| compound | space group | theory | remark | result |
|---|---|---|---|---|
| Ag8Al | I4/mmm | EAM (force field) | - | Voigt–Reuss–Hill shear modulus 29.80 GPa; Hill-averaged Young's modulus 81.32 GPa; elastic tensor component C11 151.3 GPa; elastic tensor component C12 60.06 GPa; elastic tensor component C13 88.76 GPa; elastic tensor component C33 121.5 GPa |
| BaCaCo4Ga8Mg4Sr2 | I4/mmm | MACE-MPA-0 (machine-learned potential) | - | Voigt–Reuss–Hill shear modulus 29.59 GPa; Hill-averaged Young's modulus 74.84 GPa; highest phonon frequency at q = 0 for the cell used in the calculation 351.1 cm-1; mixing enthalpy with respect to P4/mmm BaSrMg2Co2Ga4 and P4/mmm SrCaMg2Co2Ga4 0.323 meV per atom; Poisson's ratio from the Hill-averaged bulk and shear moduli 0.265; polycrystalline longitudinal sound velocity 4.366 km s⁻¹ |
| Ge2Ta2Ti | P4/mbm | PET-MAD-S 1.6 (machine-learned potential) | - | Voigt–Reuss–Hill shear modulus 97.84 GPa; Hill-averaged Young's modulus 243.0 GPa; elastic tensor component C11 283.1 GPa; elastic tensor component C12 96.58 GPa; elastic tensor component C13 97.05 GPa; elastic tensor component C33 264.4 GPa |
| Ag4CuIrNi6 | Imm2 | PET-OMat-S (machine-learned potential) | - | Voigt–Reuss–Hill shear modulus 52.20 GPa; Hill-averaged Young's modulus 140.5 GPa; highest phonon frequency at q = 0 for the cell used in the calculation 238.4 cm-1; mixing enthalpy with respect to Immm IrNi6Cu5 and Immm IrNi6Ag5 25.68 meV per atom; Poisson's ratio from the Hill-averaged bulk and shear moduli 0.345; polycrystalline longitudinal sound velocity 4.544 km s⁻¹ |
| AlMn2 | I4/mmm | PET-OMat-S (machine-learned potential) | - | Voigt–Reuss–Hill shear modulus 130.2 GPa; Hill-averaged Young's modulus 322.1 GPa; elastic tensor component C11 369.6 GPa; elastic tensor component C12 129.8 GPa; elastic tensor component C13 147.3 GPa; elastic tensor component C33 263.9 GPa |
| Al4Au3Ca4Ge4Pd | R3m | PET-MAD-S 1.6 (machine-learned potential) | - | Voigt–Reuss–Hill shear modulus 32.05 GPa; Hill-averaged Young's modulus 82.93 GPa; elastic tensor component C11 136.3 GPa; elastic tensor component C12 70.43 GPa; elastic tensor component C13 34.67 GPa; elastic tensor component C33 84.05 GPa |
| Ag5CuNiZn | Pmmm | MACE-MPA-0 (machine-learned potential) | - | Voigt–Reuss–Hill shear modulus 29.45 GPa; Hill-averaged Young's modulus 80.01 GPa; highest phonon frequency at q = 0 for the cell used in the calculation 173.1 cm-1; mixing enthalpy with respect to P4/mmm NiCu6Zn and P4/mmm NiAg6Zn 34.95 meV per atom; Poisson's ratio from the Hill-averaged bulk and shear moduli 0.358; polycrystalline longitudinal sound velocity 3.754 km s⁻¹ |
| ScSe2Y | P-3m1 | PET-OMat-S (machine-learned potential) | - | Voigt–Reuss–Hill shear modulus 40.96 GPa; Hill-averaged Young's modulus 104.8 GPa; elastic tensor component C11 112.7 GPa; elastic tensor component C12 43.51 GPa; elastic tensor component C13 71.10 GPa; elastic tensor component C33 129.4 GPa |
| As5P3 | P1 | LDA | doubtful: it relaxed to a cell whose proportions differ from the given one's by over 8% | Voigt–Reuss–Hill shear modulus 22.93 GPa; Hill-averaged Young's modulus 57.70 GPa; highest phonon frequency at q = 0 for the cell used in the calculation 346.5 cm-1; Poisson's ratio from the Hill-averaged bulk and shear moduli 0.258 |
| As2BIn3Sb2 | Cm | PBEsol | - | Voigt–Reuss–Hill shear modulus 29.16 GPa; Hill-averaged Young's modulus 74.92 GPa; Poisson's ratio from the Hill-averaged bulk and shear moduli 0.284; empirically predicted hardness HV 4.404 GPa; polycrystalline longitudinal sound velocity 4.076 km s⁻¹; transverse wave speed cT in a polycrystalline solid 2.238 km s⁻¹ |
| KS2Se2Sn2 | P1 | PET-MAD-S 1.6 (machine-learned potential) | - | Voigt–Reuss–Hill shear modulus 8.36 GPa; Hill-averaged Young's modulus 21.65 GPa; highest phonon frequency at q = 0 for the cell used in the calculation 357.6 cm-1; mixing enthalpy with respect to Cm KSn2Se4 and Cm KSn2S4 2.23 meV per atom; Poisson's ratio from the Hill-averaged bulk and shear moduli 0.296; polycrystalline longitudinal sound velocity 2.772 km s⁻¹ |
| PdPt3Te8 | R-3 | LDA | doubtful: differences from other cells or methods may come from unequal k-meshes, smearings or other settings | Voigt–Reuss–Hill shear modulus 34.65 GPa; Hill-averaged Young's modulus 94.03 GPa; elastic tensor component C11 154.0 GPa; elastic tensor component C12 87.91 GPa; elastic tensor component C13 85.65 GPa; elastic tensor component C33 157.7 GPa |
| Al5InSb6 | P31m | PET-OMAD-S+D3(BJ) (machine-learned potential) | - | Voigt–Reuss–Hill shear modulus 25.05 GPa; Hill-averaged Young's modulus 65.13 GPa; mixing enthalpy with respect to P63mc InSb and P63mc AlSb 0.943 meV per atom; Poisson's ratio from the Hill-averaged bulk and shear moduli 0.300; empirically predicted hardness HV 3.783 GPa; polycrystalline longitudinal sound velocity 4.324 km s⁻¹ |
| Ag2Pt5Rh2 | Imm2 | PET-OMAD-S (machine-learned potential) | - | Voigt–Reuss–Hill shear modulus 72.68 GPa; Hill-averaged Young's modulus 197.2 GPa; highest phonon frequency at q = 0 for the cell used in the calculation 204.2 cm-1; mixing enthalpy with respect to I4/mmm Rh4Pt5 and I4/mmm Ag4Pt5 75.26 meV per atom; Poisson's ratio from the Hill-averaged bulk and shear moduli 0.357; polycrystalline longitudinal sound velocity 4.348 km s⁻¹ |
| AlAs2In4Sb3 | Imm2 | PET-MAD-S 1.6 (machine-learned potential) | - | Voigt–Reuss–Hill shear modulus 24.44 GPa; Hill-averaged Young's modulus 62.95 GPa; Poisson's ratio from the Hill-averaged bulk and shear moduli 0.288; empirically predicted hardness HV 3.690 GPa; polycrystalline longitudinal sound velocity 3.913 km s⁻¹; transverse wave speed cT in a polycrystalline solid 2.135 km s⁻¹ |
| CaCuMg | P21/c | PET-MAD-S 1.6 (machine-learned potential) | - | Voigt–Reuss–Hill shear modulus 18.99 GPa; Hill-averaged Young's modulus 49.12 GPa; Poisson's ratio from the Hill-averaged bulk and shear moduli 0.293; polycrystalline longitudinal sound velocity 4.593 km s⁻¹; transverse wave speed cT in a polycrystalline solid 2.484 km s⁻¹; Debye temperature from elastic constants 290.2 K |